DFT results

When the rubidium copper telluride Rb<sub>2</sub>CuTe<sub>2</sub> (space group C2/m, #12) is calculated with r²SCAN+rVV10, the volume-normalised absorption cross-section of a small spherical particle in water over 400–700 nm is 1.7 μm²/μm³ and the volume-normalised absorption cross-section of a small spherical particle in water over 700–1350 nm is 23 μm²/μm³.

When the terbium nickel germanide TbNiGe<sub>2</sub> (space group Cmcm, #63) is calculated with r²SCAN, the volume-normalised absorption cross-section of a small spherical particle in water over 400–700 nm is 15 μm²/μm³ and the volume-normalised absorption cross-section of a small spherical particle in water over 700–1350 nm is 6.8 μm²/μm³.

We ran r²SCAN on intermetallic TaNb<sub>5</sub>Mo<sub>4</sub> (space group P4/mmm, #123) and found that its volume-normalised absorption cross-section of a small spherical particle in water over 400–700 nm is 12 μm²/μm³ and its volume-normalised absorption cross-section of a small spherical particle in water over 700–1350 nm is 4.0 μm²/μm³.

When intermetallic Pd<sub>6</sub>Au<sub>5</sub>Zn (space group Cmmm, #65) is calculated with r²SCAN, the volume-normalised absorption cross-section of a small spherical particle in water over 400–700 nm is 21 μm²/μm³ and the volume-normalised absorption cross-section of a small spherical particle in water over 700–1350 nm is 4.7 μm²/μm³.

We ran r²SCAN on Ba2Si3 (space group Cmcm) and found that its volume-normalised absorption cross-section of a small spherical particle in water over 400–700 nm is 13 μm²/μm³ and its volume-normalised absorption cross-section of a small spherical particle in water over 700–1350 nm is 12 μm²/μm³.

We ran r²SCAN on intermetallic BaIrAl<sub>3</sub> (space group Imma, #74) and found that its volume-normalised absorption cross-section of a small spherical particle in water over 400–700 nm is 12 μm²/μm³ and its volume-normalised absorption cross-section of a small spherical particle in water over 700–1350 nm is 4.1 μm²/μm³.

When the scandium ruthenium iridium silicide ScRuIrSi (space group F-43m, #216) is calculated with r²SCAN, the volume-normalised absorption cross-section of a small spherical particle in water over 400–700 nm is 9.9 μm²/μm³ and the volume-normalised absorption cross-section of a small spherical particle in water over 700–1350 nm is 2.1 μm²/μm³.

When Y2CoRh (space group P4/mmm) is calculated with r²SCAN, the volume-normalised absorption cross-section of a small spherical particle in water over 400–700 nm is 18 μm²/μm³ and the volume-normalised absorption cross-section of a small spherical particle in water over 700–1350 nm is 4.7 μm²/μm³.

When intermetallic Ir<sub>2</sub>ZnIn (space group Fm-3m, #225) is calculated with r²SCAN, the volume-normalised absorption cross-section of a small spherical particle in water over 400–700 nm is 18 μm²/μm³ and the volume-normalised absorption cross-section of a small spherical particle in water over 700–1350 nm is 8.1 μm²/μm³.

We ran r²SCAN on intermetallic ScCu<sub>5</sub>Ga<sub>2</sub> (space group P4/mmm, #123) and found that its volume-normalised absorption cross-section of a small spherical particle in water over 400–700 nm is 17 μm²/μm³ and its volume-normalised absorption cross-section of a small spherical particle in water over 700–1350 nm is 4.7 μm²/μm³.

When AuY<sub>4</sub>Te<sub>2</sub>Se (space group P2/m, #10) is calculated with r²SCAN+rVV10, the volume-normalised absorption cross-section of a small spherical particle in water over 400–700 nm is 19 μm²/μm³ and the volume-normalised absorption cross-section of a small spherical particle in water over 700–1350 nm is 12 μm²/μm³.

When the tantalum vanadium boride Ta<sub>2</sub>VB<sub>6</sub> (space group P6/mmm, #191) is calculated with r²SCAN, the volume-normalised absorption cross-section of a small spherical particle in water over 400–700 nm is 20 μm²/μm³ and the volume-normalised absorption cross-section of a small spherical particle in water over 700–1350 nm is 2.8 μm²/μm³.

When intermetallic Sr<sub>2</sub>Zn<sub>5</sub>Sn<sub>3</sub> (space group P4mm, #99) is calculated with r²SCAN, the volume-normalised absorption cross-section of a small spherical particle in water over 400–700 nm is 12 μm²/μm³ and the volume-normalised absorption cross-section of a small spherical particle in water over 700–1350 nm is 6.2 μm²/μm³.

We ran r²SCAN on the calcium magnesium rhodium antimonide Ca<sub>2</sub>MgRh<sub>4</sub>Sb<sub>3</sub> (space group P-4m2, #115) and found that its volume-normalised absorption cross-section of a small spherical particle in water over 400–700 nm is 25 μm²/μm³ and its volume-normalised absorption cross-section of a small spherical particle in water over 700–1350 nm is 6.0 μm²/μm³.

When intermetallic Ba<sub>3</sub>Pd<sub>4</sub>In<sub>2</sub> (space group C2/m, #12) is calculated with r²SCAN, the volume-normalised absorption cross-section of a small spherical particle in water over 400–700 nm is 27 μm²/μm³ and the volume-normalised absorption cross-section of a small spherical particle in water over 700–1350 nm is 6.9 μm²/μm³.

When Mg3In3Sn2 (space group Pmmm) is calculated with r²SCAN, the volume-normalised absorption cross-section of a small spherical particle in water over 400–700 nm is 6.3 μm²/μm³ and the volume-normalised absorption cross-section of a small spherical particle in water over 700–1350 nm is 1.9 μm²/μm³.

When SrRhAgGe (space group P4/nmm) is calculated with r²SCAN, the volume-normalised absorption cross-section of a small spherical particle in water over 400–700 nm is 24 μm²/μm³ and the volume-normalised absorption cross-section of a small spherical particle in water over 700–1350 nm is 7.1 μm²/μm³.

When the calcium copper germanide Ca<sub>3</sub>CuGe<sub>3</sub> (space group C2/m, #12) is calculated with r²SCAN, the volume-normalised absorption cross-section of a small spherical particle in water over 400–700 nm is 11 μm²/μm³ and the volume-normalised absorption cross-section of a small spherical particle in water over 700–1350 nm is 6.2 μm²/μm³.

When Y2Ag5Zn12 (space group R-3m) is calculated with r²SCAN, the volume-normalised absorption cross-section of a small spherical particle in water over 400–700 nm is 19 μm²/μm³ and the volume-normalised absorption cross-section of a small spherical particle in water over 700–1350 nm is 3.2 μm²/μm³.

When intermetallic VRuIrPt (space group Pmmm, #47) is calculated with r²SCAN, the volume-normalised absorption cross-section of a small spherical particle in water over 400–700 nm is 6.1 μm²/μm³ and the volume-normalised absorption cross-section of a small spherical particle in water over 700–1350 nm is 2.2 μm²/μm³.

We ran r²SCAN on the barium zinc germanide Ba<sub>3</sub>Zn<sub>3</sub>Ge<sub>2</sub> (space group Cmcm, #63) and found that its volume-normalised absorption cross-section of a small spherical particle in water over 400–700 nm is 19 μm²/μm³ and its volume-normalised absorption cross-section of a small spherical particle in water over 700–1350 nm is 5.7 μm²/μm³.

When the zirconium nickel germanide Zr<sub>3</sub>Ni<sub>4</sub>Ge<sub>4</sub> (space group Immm, #71) is calculated with r²SCAN, the volume-normalised absorption cross-section of a small spherical particle in water over 400–700 nm is 13 μm²/μm³ and the volume-normalised absorption cross-section of a small spherical particle in water over 700–1350 nm is 4.5 μm²/μm³.

We ran r²SCAN on the tungsten iron boride WFeB<sub>4</sub> (space group P-6m2, #187) and found that its volume-normalised absorption cross-section of a small spherical particle in water over 400–700 nm is 13 μm²/μm³ and its volume-normalised absorption cross-section of a small spherical particle in water over 700–1350 nm is 5.7 μm²/μm³.

We ran r²SCAN on TaMnRu2 (space group Fm-3m) and found that its volume-normalised absorption cross-section of a small spherical particle in water over 400–700 nm is 7.7 μm²/μm³ and its volume-normalised absorption cross-section of a small spherical particle in water over 700–1350 nm is 3.8 μm²/μm³.